Simulation summary

harmonic transition-state theory on RPBE//rev-vdW-DF2 predicts that the surface reaction CN(a) → C(a) + N(a) on the Mo(111) facet has a log10 of the forward rate constant in s⁻¹ at 200 °C of 4.9, a log10 of the forward rate constant in s⁻¹ at 300 °C of 6.3, a log10 of the forward rate constant in s⁻¹ at 400 °C of 7.3 and a lg(k_rev/s⁻¹) at 300 °C, site-normalised, unit coverages of 4.8.
harmonic transition-state theory on RPBE//rev-vdW-DF2 gives decomposition of adsorbed CH3N(C)CH to adsorbed CH3NC and adsorbed CH on the Ru(0001) surface a log10 of the forward rate constant in s⁻¹ at 200 °C of 9.2, a log10 of the forward rate constant in s⁻¹ at 300 °C of 9.9, a log10 of the forward rate constant in s⁻¹ at 400 °C of 10.4 and a lg(k_rev/s⁻¹) at 300 °C, site-normalised, unit coverages of 1.3.